Task: estimate the r2SCAN result for cubic Co4MgPr (space group F-43m) (remark: 4f moments left out).
Answer: magnetization M 0.93 μ_B/atom

Q: What does HSEsol give for triclinic Cd7Mg13Se35SiZn14 (space group P1)?
A: The volume per atom is 24.8 Å³/atom.